Calculated properties

ruthenium aluminide (RuAl) (Pm-3m), Ar substituting for Ru (ArRu) by RPBE (remark: not checked against measurements; may not be converged with the cell's size) -> formation energy relative to the most stable Ar site in the extreme Ru-rich limit, where a native defect has zero formation energy 0.00 eV, formation energy relative to the most stable Ar site in the extreme Al-rich limit, where a native defect has zero formation energy 0.00 eV, formation energy above that of the most favorable Ar site, for chemical potentials at the middle of their allowed range 0.00 eV